Calculated properties

HISS run on cubic indium sesquioxide, substitutional osmium on the indium site (Os_In), In site with O coordination number 6 and average bond distance 2.18 Å, supercell moment 3 μB for charge +2, 2 μB for charge +1 (remark: the host also self-traps holes; such values missed their lab check) finished: PL FWHM (0 K, hole capture, initial charge +1) = 0.50 eV
HSE06 run on β-silicon nitride, complex formed by a nitrogen vacancy defect and hydrogen in an interstitial position (Vac_N–Hᵢ), N site, CN = 3 (Si), d_avg = 1.74 Å, M = 0 μB (q = 0), 1 μB (q = -1), metastable at q = 0 (remark: one charge is never the lowest (negative U); such values missed their lab check) finished: Franck–Condon relaxation energy in charge state 0 after a vertical transition from charge state -1 = 1.46 eV, Franck–Condon relaxation energy in charge state -1 after a vertical transition from charge state 0 = 1.41 eV
transition-state theory on PBEsol run on a single Mn adatom at a B step (with a triangular microfacet) of Rh(111) (remark: the same calculation in r2SCAN+rVV10 missed its lab check on barriers) finished: downhill hop rate across the step edge, per path, 25 °C = 31 s⁻¹, downhill hop rate across the step edge, per path, 100 °C = 4800 s⁻¹, downhill hop rate across the step edge, per path, 250 °C = 1.5e+06 s⁻¹, downhill hop rate across the step edge, per path, 400 °C = 3.5e+07 s⁻¹
G0W0@ωB97X-D3(BJ)//ωB97X-D3(BJ) run on gaseous IrOBr4, name: tetrabromooxoiridium (remark: not checked against measurements) finished: electron binding energy of occupied level 1, numbered downward from the highest with degenerate levels taken together = 9.8 eV, electron binding energy of occupied level 2, numbered downward from the highest with degenerate levels taken together = 9.9 eV, electron binding energy of occupied level 3, numbered downward from the highest with degenerate levels taken together = 10.1 eV, electron binding energy of occupied level 4, numbered downward from the highest with degenerate levels taken together = 10.5 eV, electron binding energy of occupied level 5, numbered downward from the highest with degenerate levels taken together = 10.6 eV, electron binding energy of occupied level 6, numbered downward from the highest with degenerate levels taken together = 10.7 eV
TASK on r²SCAN geometries run on ZnO (P63mc) with La on 1.39% of the Zn sites (5.9×10²⁰ cm⁻³), periodic array of neutral dopants, at the undoped r2SCAN lattice, no spin-orbit coupling (remark: not checked against measurements) finished: Fermi energy measured from the bottom of the conduction band = 0.777 eV
r²SCAN+rVV10 run on tetragonal (P4mm) PbTiO₃(001) sandwiched between short-circuited Cr(001) electrodes, 16 cation planes thick, ending in TiO2 below and PbO above, bcc Cr strained to fit the film, abrupt single-domain model, polarized toward the top interface, planes counted from the interface that the polarization points away from (remark: not checked against measurements) finished: average atoms-in-molecules (AIM) charge per cation in cation layer 1 = 2.16 e, average atoms-in-molecules (AIM) charge per cation in cation layer 2 = 1.43 e, average atoms-in-molecules (AIM) charge per cation in cation layer 3 = 2.29 e, average atoms-in-molecules (AIM) charge per cation in cation layer 4 = 1.43 e, average atoms-in-molecules (AIM) charge per cation in cation layer 5 = 2.29 e, average atoms-in-molecules (AIM) charge per cation in cation layer 6 = 1.43 e
rev-vdW-DF2 run on bare (1̄11)-oriented monoclinic ZrO₂ surface, ordered monolayer of the carboxylic acid C12H25NO2 (R-COOH → RCOO* + H*, R = 11-aminoundecyl, H* on a surface anion), 4.51 molecules/nm², 2 per cell finished: gauche defect count of the molecular tails = 0 per cell, average number of molecule–surface bonds = 1.5 per molecule, average distance from the adsorbate's O to the surface Zr atoms it is bonded to = 2.22 Å
rev-vdW-DF2 run on F at a subsurface interstitial site of Al-terminated Al₃Ti(110), least strongly bound atom of the F adlayer (5.7 nm⁻², 4 per cell), lowest-energy site at a depth of 2.15 to 5 Å, other adatoms remaining on the surface finished: smallest of the three fluorine vibration frequencies in the rigid-lattice approximation = 152 cm⁻¹, middle of the three vibrational frequencies of F (host atoms fixed) = 257 cm⁻¹, ν_max(F) (highest of 3 modes, fixed host) = 305 cm⁻¹
PBEsol on r²SCAN geometries run on interstitially incorporated Pd in amorphous WSi₂, relaxed from the largest voids, site-averaged (remark: the same calculation in r2SCAN missed its lab check; a learned potential made the glass; other atoms move most in some hops; single hops understate the barrier to diffusion) finished: minimum migration energy for one hop = 1.02 eV, saddle-point solution energy of the lowest-barrier hop vs. bulk Pd = -0.23 eV
DD-PBE0 on HSE06 geometries run on indium(III) phosphide, indium antisite on the phosphorus site (In_P), charge +1, spin 3/2, about Td symmetry, nucleus: In with 3 P at 2.54 Å and 1 In at 2.84 Å, 2.84 Å from the atom with the most spin, mean of 4 alike (remark: the isotropic part lacks core polarization) finished: indium-115 isotropic HFC constant = 109 MHz, ¹¹⁵In dipolar hyperfine coupling T (A∥ = A_iso + 2T) = 32.8 MHz
rev-vdW-DF2 run on reaction TiCpCl3* → TiCpCl2* + Cl* on Al-terminated γ-TiAl(110) precovered with 6.6 H per nm², 1.37 nm² surface supercell (remark: this method missed its lab check on clean surfaces' barriers; the layer rearranges into a lower form than its reference; counts from the reactant's rearranged layer; the top may be too high, as its layer is in a higher form than the reactant's) finished: reaction barrier measured from the adsorbed reactant = 0.11 eV
HSE06 on r²SCAN geometries run on amorphous In-Zn oxide (In:Zn = 5:1), O atom (bonded to 4 In; 3.04 Å from the defect) at an O vacancy (charge +2; the missing O was bonded to 3 In; nearest metals In at 1.9 Å, In at 2.1 Å, In at 3.0 Å, In at 3.6 Å and In at 3.7 Å) (remark: such values missed their lab check; a learned potential made the glass; includes a lasting rearrangement of the glass; the sign means little, as η is near 1) finished: electric quadrupole coupling constant C_Q of the O-17 nucleus = -3.29 MHz
HSE06 run on As vacancy near the heterointerface of Al₀.₂₅Ga₀.₇₅As grown pseudomorphically on GaAs(001), interface 1, 9.2 Å into GaAs, 4×Ga coordination (remark: one site in one model; a metastable level; this method missed its lab check) finished: Fermi level position above the GaAs VBM where the stable charge state changes between +3 and +2 = 0.09 eV, CTL (+3/+2) depth below the GaAs CBM = 1.16 eV, Fermi level position above the Al₀.₂₅Ga₀.₇₅As VBM where the stable charge state changes between +3 and +2 = 0.23 eV, CTL (+3/+2) depth below the Al₀.₂₅Ga₀.₇₅As CBM = 1.34 eV, Fermi level position above the GaAs VBM where the stable charge state changes between +1 and 0 = 0.75 eV, CTL (+1/0) depth below the GaAs CBM = 0.50 eV
r²SCAN run on anatase TiO2 in I41/amd, Cu migration by the interstitial mechanism, path: the lowest for long-range travel, charge +1 (remark: not checked against measurements) finished: diffusion barrier at -1.5% volume change under isotropic (hydrostatic) strain = 0.606 eV, diffusion barrier at +1.5% volume change under isotropic (hydrostatic) strain = 0.554 eV, migration energy at -2% biaxial strain in the (001) plane = 0.594 eV, migration energy at +2% biaxial strain in the (001) plane = 0.540 eV, Em under [100] uniaxial stress at -1% strain (most favourable orientation) = 0.515 eV, Em under [100] uniaxial stress at +1% strain (most favourable orientation) = 0.509 eV
PBEsol at r²SCAN's lattice run on gallium(III) arsenide, complex formed by substitutional magnesium on the gallium site and substitutional nitrogen on the arsenic site (Mg_Ga–N_As), -1 charge state, C_3v configuration finished: mean bond length d_N–Ga from the defect N to its 3 nearest Ga atoms (64-atom host supercell, 1×1×1 k-mesh) = 2.019 Å, bond length r(Mg–N) at the defect centre (64-site cell, one-point Brillouin-zone sampling) = 2.116 Å
HSE06 (relaxed in HSE06) run on H interstitial in amorphous Ga-Sn-Zn-O (Ga:Sn:Zn = 1:2:4), EF = E_CBM, μ = ½E(H₂) (remark: a learned potential made the glass; not checked against measurements) finished: site-to-site standard deviation of the formation energy in charge state +1 = 0.21 eV, site-to-site standard deviation of the formation energy in charge state -1 = 0.37 eV, standard deviation of the formation energy over sites in charge state -1 (only hydride configurations counted for charge -1) = 0.31 eV
rev-vdW-DF2 run on Pd substituting for one Ta atom at a depth of 0.8 Å in Si-terminated TaSi₂(101̄2) finished: h_Pd above the clean-surface top atomic plane = -1.00 Å, Pd offset from the lattice site = 0.23 Å, closest palladium–silicon contact distance = 2.44 Å, closest palladium–tantalum contact distance = 3.03 Å, Bader charge on Pd = -0.69 e, greatest distance moved by a host atom = 0.09 Å
harmonic transition-state theory on r²SCAN+rVV10//rev-vdW-DF2 run on reaction Si2Cl6* → SiCl2SiCl3* + Cl* on Si-terminated PtSi(011) (axes b < a < c) precovered with 3.8 CH2CHCH2 per nm², 1.58 nm² surface supercell (remark: the same calculation in rev-vdW-DF2 missed its lab check on clean surfaces' barriers; the barrier may be too high, as the path starts above the reactants' lowest state; the barrier may be too low, as DFT didn't follow the whole path; may be too fast, as any rise to the separated fragments isn't counted) finished: log10 of the forward rate constant in s⁻¹ at 200 °C = -2.4, log10 of the forward rate constant in s⁻¹ at 300 °C = 0.3, log10 of the forward rate constant in s⁻¹ at 400 °C = 2.3, log10 of the unblocked reaction probability per gas-surface encounter at 300 °C (no blocking by the layer) = -11.3
r²SCAN molecular dynamics run on rearranged form of bare β-Ga2O3(010), then modified (O replaced by 2 Cl: 2.9 per nm²), recoil ejection of Cl from the surface, PKA: outermost Cl with 1 Cl–Ga bond to the surface, E_PKA = 5.041 eV, direction: outward normal, cell: 1.37 nm², temperature: 0 K, one trajectory finished: peak magnitude of the restoring force acting on the Cl recoil = 2.67 eV/Å, upward displacement of the Cl atom at maximum force = 0.78 Å, emission angle with respect to the normal at the moment the chlorine escapes the surface = 46 °, kinetic energy of Cl parallel to the surface at the moment of escape = 0.32 eV, kinetic energy of the substrate when Cl clears the surface = 0.23 eV, greatest atomic displacement in the substrate at the instant the recoiling Cl escapes = 0.32 Å
PBE0-D3(BJ)//ωB97X-D3(BJ) run on gas-phase abstraction Cu(P(CH3)3)(acac) + Cl → Cu(CH3C(O)CHC(CH2)O)(P(CH3)3) + HCl, acac: acetylacetonate (remark: the same calculation in ωB97M-V missed its lab check on activation energies; the saddle lies below the separated products) finished: doublet TS enthalpy relative to isolated reactants (T = 298 K) = -48.3 kJ mol⁻¹
PBEsol ΔSCF on r²SCAN+rVV10 geometries run on am-Al₂O₃ with a surface OH concentration of 7.2 per nm², Si atom (in SiH3; bonded to 3 H, and to O of the surface) of the adsorbed product of the step O-H* + SiH3(NiPr2) → O-SiH3* + HNiPr2, coverage 0.90 × 10¹⁴ cm⁻² (remark: not checked against measurements; one small patch, and a learned potential made the glass; the surface is metastable, as it has a lower form; the product may have lower forms) finished: Si 2p3/2 core-electron binding energy shift (ΔCEBE) relative to Si attached to 3 H and N in an isolated SiH₃(NiPr₂) molecule = -0.43 eV
r²SCAN+rVV10 run on clean AlN(101̄0), etch step CCl4(g) → CCl3 (on 2 Al) + Cl (on 1 Al), where the CCl3 is held only through its Cl, with no bond from its C to the surface (CCl4 breaking its C-Cl bond), 0.93 nm² supercell (remark: a far lower form of the product probably exists) finished: outward dipole moment of the cell with the products adsorbed, relative to the unreacted surface = 0.18 e Å
r²SCAN+rVV10 run on 2H-tungsten diselenide in P6₃/mmc, molybdenum in an interstitial position (Moᵢ) (remark: the spin is unsure; a lower state may be missing; this charge state isn't settled) finished: m_loc(Mo), q = +3, PAW-sphere projection = 2.43 μ_B, m_loc(Mo), q = +2, PAW-sphere projection = 2.98 μ_B, m_loc(Mo), q = 0, PAW-sphere projection = 2.28 μ_B, m_loc(Mo), q = -1, PAW-sphere projection = 1.93 μ_B
rev-vdW-DF2 run on clean copper (100) surface, ordered monolayer of the alcohol C18H38O (R-OH → RO* + ½ H2, R = octadecyl), 4.51 molecules/nm², 2 per cell (remark: this kind of calculation missed its lab check; such tilts were far too large) finished: average tail tilt angle from the surface normal = 37 °